Calculated properties

When a ferroelectric o-phase (Pca21) Hf0.5Zr0.5O2 (001) layer between two grounded Ir (111) contacts (8 cation planes thick, ordered alloy, fcc Ir strained to fit the film, abrupt single-domain model, polarization counted from cubic fluorite, at the interface that the polarization points away from) is calculated with r²SCAN+rVV10 (remark: not checked against measurements; the electrode is strained by up to 6.7%), the interfacial separation (outermost film cations to first electrode plane) is 3.04 Å, the Δz_buckling (first electrode layer) is 0.99 Å, the Q_Bader/A of the electrode's nearer half is 1.05 e/nm², the average Bader charge of the film's outermost O atoms is -1.12 e and the height of the film's outermost O atom relative to its last cation plane is 1.26 Å.

We ran B2GP-PLYP-D3(BJ)//ωB97X-D3(BJ) on gaseous SiHClBrI (name: bromochloroiodosilane) and found that its ionisation energy (vertical) is 9.98 eV and its adiabatic IE is 9.69 eV.

When an O atom (bonded to 2 Si at 1.60 to 1.62 Å with an angle of 157°; 3.8 Å into the amorphous SiO2 from the electrode's outer plane) in a stack of Ru(0001)–amorphous SiO2–Ru(0001) junction with O added at an areal density of 1.1 nm⁻² is calculated with r²SCAN ΔSCF (remark: atoms' shifts narrowly missed their lab check; one small model of the interface; the shift's zero is unsure by a few tenths of an eV), the O 1s XPS chemical shift referenced to the average binding energy of amorphous SiO2 sites 3 to 5.5 Å from the metal is -0.13 eV.

When the reaction F* + H* → HF(g) (recombinative desorption) at the two atoms of one dimer (Ge-F and Ge-H) on H-terminated Si(001)-(2×1) except at the reaction site (2.36 nm² cell) is calculated with rev-vdW-DF2//r²SCAN+rVV10 (remark: r2SCAN+rVV10 missed its lab check on barriers), the activation barrier is 1.61 eV, the reverse barrier from the adsorbed products is 0.33 eV and the overall energy barrier including desorption (largest rise from any state to a later one) is 1.61 eV.

We ran scalar-relativistic MP2 on a two-atom system of uncharged C and S in free space (lowest electronic state found, relative to the separate atoms) (remark: not checked against measurements) and found that its interaction energy at a separation of 0.35 Å is 702.9 eV, its interaction energy at a separation of 0.4 Å is 498.8 eV, its interaction energy at a separation of 0.45 Å is 363.7 eV, its interaction energy at a separation of 0.5 Å is 272.5 eV, its interaction energy at a separation of 0.6 Å is 164.5 eV and its interaction energy at a separation of 0.7 Å is 105.8 eV.

We ran RPBE at r²SCAN's lattice on C on Si's site next to C on Si's site in beta-Si3N4 (P63/m) (charge -4, C1 but nearly Cs symmetry, local vibrational mode: the 3rd highest of 5 found about its light atoms) (remark: the structure may be metastable in r2SCAN; further local modes may be missing; may lie within the host's longitudinal optical band) and found that its ω_harm is 1160 1/cm.

We ran r²SCAN ΔSCF on r²SCAN+rVV10 geometries on a Cl atom (in Cl4MoO; bonded to Mo, and to Hf of the surface) of reacted MoOCl4 (split into Cl3MoO (on O) and Cl (on Hf)) on a-HfO2 with OH coverage of 6.7 nm⁻² (coverage 0.84 per nm²) (remark: not checked against measurements; one small patch, and a learned potential made the glass; other products may be lower) and found that its Cl 2p3/2 binding energy shift relative to Cl bonded to Mo in gas-phase MoOCl4 is -2.97 eV, its Cl 2p3/2 binding-energy shift excluding final-state relaxation, relative to Cl bound to Mo in gaseous MoOCl4 is -2.39 eV and its Cl 2p3/2 BE shift due to final-state effects, referenced to Cl bound to Mo in MoOCl4 vapor is -0.58 eV.

When the reaction Cu(iPr-amd)* + O* → Cu* + CH3CH(CH3)NC(CH3)(O)NCH(CH3)CH3* on Cu(111) (iPr-amd: N,N'-diisopropylacetamidinate) is calculated with rev-vdW-DF2, the d(Cu–N) at the transition state for the bond being cleaved is 4.03 Å, the C-O bond length in the transition state (forming bond) is 1.68 Å, the magnitude of the imaginary vibrational wavenumber at the saddle point, slab kept rigid is 360 1/cm, the q_ads(TS), net Bader charge is -1.32 e and the zero-point energy contribution to the forward activation barrier is -0.06 eV.

When a C_3≡Si• defect near the interface of SiO2 on the polar faces of 4H-SiC (0.8 Å into the 4H-SiC from interface 1, the Si face, (0001), of 4H-SiC against SiO2, total charge 0, reaction: Si• + HF → Si-F + H) is calculated with LC-ωPBE (remark: one path at one site in one model; the released atom ends up bonded, not free; not checked against measurements), the energy of the reaction-path starting point relative to the neutral dangling bond and HF at infinite separation is -0.24 eV, the E_FS − E(DB⁰) − E(HF, gas) is -2.15 eV and the ΔE_rxn (separated reactants → separated products) is -0.06 eV.

When the reaction 1/2 H2(g) → H(surface) on MoS2 monolayer with an H adatom density of 5.7 nm⁻² (1.40 nm² cell) is calculated with rev-vdW-DF2//r²SCAN+rVV10 (remark: not checked against measurements; this coverage is unstable against its neighbours, or a lower structure was missed), the average reaction energy from zero to this coverage is 1.33 eV and the average reaction energy from 2.9 per nm² to this coverage is 1.21 eV.

When a substitutional As impurity paired with N in an interstitial position in diamond cubic Si (charge +1, spin 1/2, about C1 symmetry, nucleus: N with 3 Si at 1.74 to 1.79 Å, part of the defect, 1.74 Å from the atom with the most spin) is calculated with HSE06 hybrid DFT (remark: this charge is never the stable one), the ¹⁴N HFC principal value A_ii (lowest in magnitude) is 6.23 MHz, the nitrogen-14 hyperfine interaction tensor eigenvalue with the middle absolute value is 6.38 MHz, the principal ¹⁴N hyperfine coupling constant of largest magnitude is 9.70 MHz and the core-polarization contribution to the ¹⁴N isotropic hyperfine coupling constant is -0.68 MHz.

When hexagonal ScNiSn (P-62m) (r2SCAN structure) is calculated with LAK, the ρλ along the a axis at constant λ is 202 ×10⁻¹⁶ Ω m², the (ρ₀λ)_c, constant mean free path is 9.94 ×10⁻¹⁶ Ω m² and the ρ×λ figure of merit (constant mean free path, from the isotropic average of the conductivity tensor) is 27.1 ×10⁻¹⁶ Ω m².

We ran r²SCAN+rVV10 on GaEt3 adsorbed on amorphous Al2O3 with 7.2 OH per nm² (coverage 0.90 per nm², intact) (remark: one small patch, and a learned potential made the glass; the surface is metastable, as it has a lower form) and found that its min. d(Ga–O), adsorbate Ga to surface O is 2.07 Å and its largest change in Ga-C bond length on adsorption is 0.046 Å.

When tetragonal (P42/nmc) HfO2 with Cd on 9.38% of the cation sites and compensating vacancies on 4.69% of the O sites (stress-free, one quasi-random Hf29Cd3O61 cell) is calculated with DFT-LDA (remark: the same calculation in r2SCAN+rVV10 missed its lab check; the tetragonal cell is distorted, and is tetragonal only on average; linear only in small fields), the average low-frequency dielectric constant at constant strain is 27.9, the lowest principal static dielectric constant at constant strain is 23.7, the intermediate principal value of the clamped static dielectric tensor is 27.9 and the greatest principal value of the static relative permittivity tensor at zero strain change is 32.0.

When a Ga atom (bonded to 3 O at 1.75 to 1.83 Å and 1 F at 1.92 Å; bonded to the added F; 1.1 Å into the amorphous InGa3Zn2O8 from the interface) at an O vacancy with added F (charge +1; 0.8 Å into the amorphous InGa3Zn2O8 from the interface) in a stack of a-HfO2-coated a-InGa3Zn2O8 is calculated with r²SCAN ΔSCF on HSE06 geometries (remark: atoms' shifts narrowly missed their lab check; one small model of the interface; includes a wider rearrangement of the stack), the Ga 2p binding energy shift relative to the average inside the defect-free amorphous InGa3Zn2O8 is 0.11 eV.

When CCO(a) → CO(a) + C(a) on the nickel (111) surface is calculated with rev-vdW-DF2, the stretched C–C distance of the dissociating bond in the transition state is 1.82 Å, the magnitude of the imaginary vibrational wavenumber at the saddle point, slab kept rigid is 404 1/cm, the q_ads(TS), net Bader charge is -0.71 e and the zero-point energy contribution to the forward activation barrier is -0.08 eV.